Computed values

[one-shot HSE06 on r2SCAN+rVV10 orbitals and geometries] Pca2_1 HfO2 (011) slab in vacuum (8 cation layers), top and bottom surfaces each losing 1 O per 37 Å² cell and gaining 2 Cl per O lost, polar direction c (remark: not checked against measurements; the bare film is only metastable; it may have no barrier to the lower form; only metastable): Δ(E_vac − E_VBM) relative to the bare film (bulk VBM, mean of the two faces) = 2.39 eV
[ωB97M-V/SMD//B3LYP-D4] intermediate in the aqueous cleavage of the Ge-F bond of Ge(OH)3-F by HF2⁻, 3 further explicit waters, etchant at 1 mol/L, associative path; at this point: adduct: Wiberg bond order between the central Ge and the leaving F = 0.47, IAO partial charge of the central Ge = 1.80 e, intrinsic atomic orbital (IAO) charge of the departing fluorine = -0.62 e